crystal & symmetry & method & result \\
\hline
Zn₂GeSe₄ & I-42m, tetragonal & DFT-r2SCAN & Zn c-axis RMS displacement at 298 K 0.115 Å; root-mean-square displacement of zinc perpendicular to the c axis at 298 K 0.113 Å; Ge c-axis RMS displacement at 298 K 0.087 Å; root-mean-square displacement of germanium perpendicular to the c axis at 298 K 0.101 Å; Se c-axis RMS displacement at 298 K 0.104 Å; root-mean-square displacement of selenium perpendicular to the c axis at 298 K 0.101 Å \\
Sr₂ZnAsN & P2₁/m, monoclinic & DFT-r2SCAN & root-mean-square displacement of strontium atoms along a at 298 K 0.096 Å; r.m.s. amplitude of vibration of strontium parallel to the b axis at 298 K 0.091 Å; Sr c-axis RMS displacement at 298 K 0.091 Å; root-mean-square displacement of zinc atoms along a at 298 K 0.084 Å; r.m.s. amplitude of vibration of zinc parallel to the b axis at 298 K 0.094 Å; Zn c-axis RMS displacement at 298 K 0.103 Å \\
Mg₅CdS₆ & C2/m, monoclinic & DFT-r2SCAN & root-mean-square displacement of magnesium atoms along a at 298 K 0.097 Å; r.m.s. amplitude of vibration of magnesium parallel to the b axis at 298 K 0.097 Å; Mg c-axis RMS displacement at 298 K 0.098 Å; root-mean-square displacement of cadmium atoms along a at 298 K 0.094 Å; r.m.s. amplitude of vibration of cadmium parallel to the b axis at 298 K 0.093 Å; Cd c-axis RMS displacement at 298 K 0.094 Å \\
SrCaMgBi₂ & Cmc2₁, orthorhombic & r2SCAN+rVV10 & root-mean-square displacement of strontium atoms along a at 298 K 0.115 Å; r.m.s. amplitude of vibration of strontium parallel to the b axis at 298 K 0.105 Å; Sr c-axis RMS displacement at 298 K 0.159 Å; root-mean-square displacement of calcium atoms along a at 298 K 0.108 Å; r.m.s. amplitude of vibration of calcium parallel to the b axis at 298 K 0.128 Å; Ca c-axis RMS displacement at 298 K 0.102 Å \\